1. α-quartz SiO2 (space group P3221), interstitial Si, in its lowest form at each charge: DD-r2SCAN (remark: a doubtful state; not checked against measurements) trap level E<sub>t</sub> − E<sub>v</sub> (2+/+) 5.52 eV
2. P_S defect in a free-standing GaS monolayer: r2SCAN+rVV10 + SOC (remark: such values missed their lab check) trap level E<sub>t</sub> − E<sub>v</sub> (+/0) -0.11 eV, trap depth E<sub>c</sub> − E<sub>t</sub> (+/0) 2.91 eV, ε(+1/0) vs. vacuum -6.60 eV, trap level E<sub>t</sub> − E<sub>v</sub> (0/−) 1.12 eV, trap depth E<sub>c</sub> − E<sub>t</sub> (0/−) 1.69 eV, ε(0/-1) vs. vacuum -5.37 eV
3. potassium adatom on free-standing single-layer 1T-PtSe<sub>2</sub>: r2SCAN+rVV10 (remark: depends on the cell's size; such values missed their lab check) trap level E<sub>t</sub> − E<sub>v</sub> (+/0) 1.20 eV, trap depth E<sub>c</sub> − E<sub>t</sub> (+/0) 0.37 eV, ε(+1/0) vs. vacuum -4.75 eV, trap level E<sub>t</sub> − E<sub>v</sub> (0/−) 1.92 eV, trap depth E<sub>c</sub> − E<sub>t</sub> (0/−) -0.35 eV, ε(0/-1) vs. vacuum -4.03 eV
4. β-Si<sub>3</sub>N<sub>4</sub>, Pd<sub>Si</sub> defect: G0W0@r2SCAN + r2SCAN relaxation energies (remark: less sure for a partly filled d or f shell; an unsure finite-size correction; the host's gap may be too narrow; not converged with the cell's size; not checked against measurements) trap level E<sub>t</sub> − E<sub>v</sub> (3−/4−) 4.87 eV
5. YAl<sub>3</sub>N<sub>4</sub> (space group Cm), B<sub>i</sub> defect, alloy with an ordered atomic arrangement: HSE06 (remark: a charge may not be stable; a lower state may be missing; the host's gap may be too narrow; this method missed its lab check) trap level E<sub>t</sub> − E<sub>v</sub> (−/2−) 3.67 eV, trap depth E<sub>c</sub> − E<sub>t</sub> (−/2−) 0.07 eV
6. diamond cubic Si, Be<sub>Si</sub> defect, overall spin moment 1 μB when the defect charge is -1, 0 μB when it is -2: DD-r2SCAN trap level E<sub>t</sub> − E<sub>v</sub> (−/2−) 0.43 eV, trap depth E<sub>c</sub> − E<sub>t</sub> (−/2−) 0.72 eV
7. α-SnO (space group P4/nmm), interstitial Mg: HSE06 (remark: an unsure finite-size correction; a lower state may be missing; a less sure level; a charge may not be stable; this method missed its lab check) trap level E<sub>t</sub> − E<sub>v</sub> (2+/+) 0.21 eV, trap depth E<sub>c</sub> − E<sub>t</sub> (2+/+) 0.14 eV, trap level E<sub>t</sub> − E<sub>v</sub> (+/0) 0.29 eV, trap depth E<sub>c</sub> − E<sub>t</sub> (+/0) 0.06 eV
8. 2H-WSe<sub>2</sub> (space group P6<sub>3</sub>/mmc), Nb<sub>W</sub> defect: r2SCAN+rVV10 with HSE06 band edges + a hydrogenic model with r2SCAN's band mass (remark: less sure for a partly filled d or f shell; this method missed its lab check) trap level E<sub>t</sub> − E<sub>v</sub> (0/−) 0.09 eV, trap depth E<sub>c</sub> − E<sub>t</sub> (0/−) 1.41 eV
9. hexagonal GaN, Ga<sub>i</sub> defect, overall spin moment 1 μB when the defect charge is +2, 0 μB when it is +1: r2SCAN (remark: this method missed its lab check) trap level E<sub>t</sub> − E<sub>v</sub> (2+/+) 1.52 eV, trap depth E<sub>c</sub> − E<sub>t</sub> (2+/+) 0.85 eV
10. rutile (TiO<sub>2</sub>), Ni<sub>i</sub> defect: HSE06 (remark: a lower state may be missing; not converged with the cell's size; less sure for a partly filled d or f shell; a charge may not be stable; the host's gap is unsure; this method missed its lab check) trap level E<sub>t</sub> − E<sub>v</sub> (2+/+) 3.36 eV, trap depth E<sub>c</sub> − E<sub>t</sub> (2+/+) 0.04 eV, trap level E<sub>t</sub> − E<sub>v</sub> (+/0) 3.39 eV, trap depth E<sub>c</sub> − E<sub>t</sub> (+/0) 0.02 eV
11. Pd-for-S substitution in a freestanding 2H-phase MoS<sub>2</sub> monolayer: dielectric-dependent range-separated hybrid r2SCAN (remark: such values missed their lab check) trap level E<sub>t</sub> − E<sub>v</sub> (0/−) 2.44 eV, trap depth E<sub>c</sub> − E<sub>t</sub> (0/−) 0.31 eV, ε(0/-1) vs. vacuum -4.22 eV
12. monoclinic HfO<sub>2</sub> (space group P2<sub>1</sub>/c), V<sub>Hf</sub> defect, total magnetization (μB): 1 for q = -1, 0 for q = -2, metastable minimum for q = -2: HISS (remark: one charge is never the lowest (negative U); this method missed its lab check) trap level E<sub>t</sub> − E<sub>v</sub> (−/2−) 3.00 eV, trap depth E<sub>c</sub> − E<sub>t</sub> (−/2−) 3.58 eV
13. cubic CdS (space group F-43m), Co<sub>i</sub> defect: r2SCAN with HSE06 band edges (remark: a lower state may be missing; less sure for a partly filled d or f shell) trap level E<sub>t</sub> − E<sub>v</sub> (2+/+) 1.26 eV, trap depth E<sub>c</sub> − E<sub>t</sub> (2+/+) 0.85 eV
14. hexagonal La<sub>2</sub>O<sub>3</sub> (space group P-3m1), H<sub>O</sub> defect, 1a site, nearest neighbours 6 La + 6 O, d<sub>avg</sub> = 2.94 Å: HSE06 (remark: r2SCAN misplaces the host's 4f levels; a less sure level; may be too shallow; the host's gap may be too narrow; this method missed its lab check) trap level E<sub>t</sub> − E<sub>v</sub> (+/0) 4.87 eV, trap depth E<sub>c</sub> − E<sub>t</sub> (+/0) 0.40 eV
15. interstitial Cr inside the layer in free-standing monolayer 2H-WS2: HSE06 (remark: the same atoms are lower as another defect; such values missed their lab check) trap level E<sub>t</sub> − E<sub>v</sub> (+/0) 0.33 eV, trap depth E<sub>c</sub> − E<sub>t</sub> (+/0) 2.03 eV, ε(+1/0) vs. vacuum -5.78 eV, trap level E<sub>t</sub> − E<sub>v</sub> (0/−) 1.87 eV, trap depth E<sub>c</sub> − E<sub>t</sub> (0/−) 0.49 eV, ε(0/-1) vs. vacuum -4.25 eV
16. ordered Hf<sub>0.5</sub>Zr<sub>0.5</sub>O<sub>2</sub> (space group P-1), Zn<sub>Zr</sub> defect, alloy with an ordered atomic arrangement: DD-RSH-CAM trap level E<sub>t</sub> − E<sub>v</sub> (0/2−) 2.08 eV, trap depth E<sub>c</sub> − E<sub>t</sub> (0/2−) 4.44 eV
17. rock salt MgO, Ge<sub>Mg</sub> defect, minimum-energy configuration at every charge state: HSE06 (remark: not checked against measurements) trap level E<sub>t</sub> − E<sub>v</sub> (2+/0) 4.10 eV, pressure dependence of the (+2/0) level above E<sub>V</sub>, d(E<sub>T</sub> − E<sub>V</sub>)/dP 26 meV/GPa, d[E<sub>C</sub> − ε(+2/0)]/dP 38 meV/GPa
18. an extra Al atom in amorphous GeO2, mean over cells' lowest sites: r2SCAN (remark: not checked against measurements; a learned potential made the glass) trap level E<sub>t</sub> − E<sub>v</sub> (3+/+) 0.99 eV
19. ordered Sc<sub>0.125</sub>Al<sub>0.875</sub>N (space group Cm), Mo<sub>Al</sub> defect, ordered compound, not a random alloy, Wyckoff site 2a, 4 × N at d<sub>avg</sub> = 1.91 Å: HSE06 (remark: less sure for a partly filled d or f shell; a charge may not be stable; the host's gap may be too narrow) trap level E<sub>t</sub> − E<sub>v</sub> (−/2−) 5.22 eV, trap depth E<sub>c</sub> − E<sub>t</sub> (−/2−) 0.16 eV
20. extra Li atom in porous OSG (SiCOH) with CH3:Si = 2:3, averaged over the lowest-energy site in each cell: r2SCAN (remark: not checked against measurements; the glass is a bond-switching model) trap level E<sub>t</sub> − E<sub>v</sub> (+/0) 5.50 eV
21. 4H-SiC (space group P63mc), Co on Si's site, on the hexagonal site of Si, net spin 4 μB at charge -1 and 3 μB at charge -2: r2SCAN (remark: the spin is unsure; this method missed its lab check) trap level E<sub>t</sub> − E<sub>v</sub> (−/2−) 1.65 eV, trap depth E<sub>c</sub> − E<sub>t</sub> (−/2−) 0.96 eV
22. HfSiO<sub>4</sub> (space group I4<sub>1</sub>/amd), As<sub>O</sub> defect: DD-RSH-CAM (remark: this method missed its lab check) trap level E<sub>t</sub> − E<sub>v</sub> (3+/+) 3.88 eV, trap depth E<sub>c</sub> − E<sub>t</sub> (3+/+) 4.98 eV, trap level E<sub>t</sub> − E<sub>v</sub> (+/0) 4.41 eV, trap depth E<sub>c</sub> − E<sub>t</sub> (+/0) 4.45 eV, trap level E<sub>t</sub> − E<sub>v</sub> (0/−) 5.42 eV, trap depth E<sub>c</sub> − E<sub>t</sub> (0/−) 3.44 eV
23. InGaZnO4 (space group P2/m), Hf on In's site next to a vacancy of Ga, with its cations ordered, in its lowest form at each charge: DD-r2SCAN (remark: not checked against measurements) trap level E<sub>t</sub> − E<sub>v</sub> (−/2−) 2.09 eV, pressure dependence of the (-1/-2) level above E<sub>V</sub>, d(E<sub>T</sub> − E<sub>V</sub>)/dP -5 meV/GPa, d[E<sub>C</sub> − ε(-1/-2)]/dP 28 meV/GPa
24. N on O's site in amorphous Ga-Zn oxide (Ga:Zn = 1:2), at an O site originally bonded to Ga at 1.92 Å, Zn at 1.96 Å, Zn at 1.99 Å, Zn at 2.09 Å: HSE06 (remark: a learned potential made the glass; not checked against measurements, and a related check on crystals missed; one site in one model) trap level E<sub>t</sub> − E<sub>v</sub> (+/−) 1.16 eV